Calculated properties

triclinic Ge4Se3S (space group #2), Ta(Ge) center, ordered alloy, Wyckoff 2i, site coordination 1 S + 2 Se, d_avg = 2.53 Å; HSE06; zero phonon line (electron capture at charge +1): 0.73 eV
O vacancy holding one H in amorphous In-W oxide (In:W = 5:1), net charge +1, H bridging three In atoms at 1.78, 2.06 and 2.44 Å, minimum H–O separation 2.62 Å; r²SCAN (remark: a learned potential made the glass; this method's wavenumbers just missed their lab check); highest harmonic wavenumber of H: 1689 cm-1; Bader charge of H: -0.45 e
6-atom Zn cluster on H-covered Si(100)-(2×1), each dimer atom bearing one H, lowest-lying isomer found, unreacted with the support; rev-vdW-DF2 (remark: the same calculation in r2SCAN+rVV10 missed its lab check; another search's cluster is lower in this method; a larger cell may hold a lower, longer shape; rests on an intact structure that is metastable against reacting with the surface); binding energy per atom against isolated adatoms (positive if bound): 0.12 eV; energy to detach one atom as an isolated adatom: 0.00 eV; energy per atom relative to the bulk metal: 0.83 eV; binding energy per atom against free atoms (positive if bound): 0.27 eV; energy to split into adsorbed clusters of 4 and 2 atoms: 0.28 eV; energy to split into adsorbed clusters of 3 and 3 atoms: 0.10 eV
a-GaZnO (Ga:Zn = 1:1), Zn atom (neighbours O at 1.91, 1.98, 2.00 and 2.04 Å; nearest metal Ga at 3.11 Å; 2.27 Å from the defect) at interstitial H (charge +1; as a hydroxyl; nearest metals Zn at 2.3 Å, Ga at 2.3 Å, Zn at 2.4 Å, Ga at 2.6 Å and Ga at 2.6 Å); r²SCAN (remark: not checked against measurements; a learned potential made the glass; without the cell's charged background, about 0.2 eV higher per unit of positive charge; with the core hole its sign may differ); initial-state Zn 1s binding-energy shift (relative to its element's mean in the defect-free film): 0.09 eV; initial-state Zn 1s binding-energy shift (relative to the same atom without the defect): 0.38 eV
clean amorphous HfO2 after replacing O with 2 F at 0.8 nm⁻², recoil ejection of HfF from the surface, Hf at z_top − 1.08 Å (z_top = highest atom), HfF kicked as one unit along the outward normal with its shared ligands, bonded to the surface via 5 Hf-O and 1 F-Hf, A = 1.19 nm², T = 0 K, 20.49 eV recoil, single trajectory, fragment = kicked atoms + ligands that went with them − any that came off; r²SCAN molecular dynamics (remark: a learned potential made the glass); kinetic energy of the departing fragment along the normal (at 108.02 fs): 3.75 eV; kinetic energy of the departing fragment along the normal (at 136.25 fs): 3.31 eV; kinetic energy of the departing fragment along the normal (at 163.72 fs): 3.25 eV; kinetic energy of the departing fragment along the normal (at 194.13 fs): 2.32 eV; kinetic energy of the departing fragment along the normal (at 233.54 fs): 1.23 eV
hydroxylated monoclinic ZrO2(001) surface bearing 7.5 bridging OH/nm², after 7.5 OH/nm² were substituted by F, removal of one surface atom as ZrF4(g), 1.07 nm² surface cell; HSE06//r²SCAN+rVV10 (remark: not checked against measurements; an upper bound); removal energy (at the easiest site found, with any ligands taken from the surface): 5.01 eV
hexagonal WC (space group #187), freestanding 1.28-nm-thick (0001)-oriented thin film, 9 atomic layers, W-terminated on both sides, ordered F adlayer of 6.8 atoms/nm² on the top surface, T = 300 K, transport along [11-20], projected onto atomic spheres; r²SCAN; share of the ballistic conductance (layer 6 from the top, C): 0.4 %; share of the ballistic conductance (layer 7 from the top, W): 11.2 %; share of the ballistic conductance (layer 8 from the top, C): 3.1 %; share of the ballistic conductance (layer 9 from the top, W): 30.5 %
bare α-Al2O3(1-102), ordered monolayer of the thiol C8H18S (R-SH → RS* + H*, R = octyl, H* on a surface anion), 2.74 molecules per nm², 2 per cell; rev-vdW-DF2 (remark: this kind of calculation missed its lab check; such changes were mostly too negative); change in work function on coating (the step in the vacuum level, with no band bending): 0.01 eV